Calculations on monoclinic Br6 Sc1 U1 in C2/m with r2SCAN+rVV10 yield a net moment of 0.00 μB/atom.